First-principles data

r2SCAN+SOC predicts that a (100)-oriented surface of GaAl4PSb4 (space group No. 44) (slab thickness = 6.4 Å) (remark: doubtful: it includes the strain energy of another functional's geometry) has an E_surf of 0.68 J/m^2.

PBEsol predicts that the (100) surface of MgAl2GeN4 (space group I-42m) (11.3 Å film) has an E_surf of 3.60 J/m^2.